Calculated properties

gaseous W(NtBu)2⁻, doublet, anion of: bis(tert-butylimido)tungsten; ωB97X-D3(BJ); distance from central W to ligand N 1.774 Å; N–W–N angle 124 °
homogeneous gas-phase ligand metathesis WCl5 + SiH3N(CH3)2 → W(N(CH3)2)Cl4 + SiH3Cl; ωB97X-D3(BJ); length of the newly formed W–N bond in the first product 1.86 Å; MBO of the newly formed W–N bond in product 1 1.46; Hirshfeld charge of W in the first product 0.56 e; length of the newly formed Si–Cl bond in the second product 2.05 Å; Mayer bond order between the newly bonded Si and Cl atoms in the second product 1.13; Hirshfeld charge at the Si center of the second product 0.34 e
the gas-phase protolysis WOF4 + N2H4 → WO(NH2NH)F3 + HF; ωB97X-D3(BJ); length of the newly formed W–N bond in the first product 1.92 Å; MBO of the newly formed W–N bond in product 1 1.39; Hirshfeld charge of W in the first product 0.85 e; length of the newly formed H–F bond in the second product 0.93 Å; Mayer bond order between the newly bonded H and F atoms in the second product 0.97
gaseous W(NH3)⁺, sextet, cation of: amminetungsten; ωB97X-D3(BJ); W–N distance 2.170 Å
gaseous W(NtBu)2Br2; PBE0-D3(BJ); W-N bond length (central atom to ligand) 1.732 Å; W-Br bond length (central atom to ligand) 2.430 Å; IAO net atomic charge on the central tungsten atom 1.27 e; QTAIM charge on the central W 2.31 e